crystal; space group; functional; result
orthorhombic titanium cobalt nitride (Ti₂CoN); Cmcm; DFT-PBEsol; "DOS within ~0.4 eV of EF 0.864 states/eV per atom; Γ-point frequency of the computational cell's topmost phonon branch 605.6 cm⁻¹"
α-iron disilicide; -; DFT (r2SCAN); DOS within ~0.4 eV of EF 0.379 states/eV per atom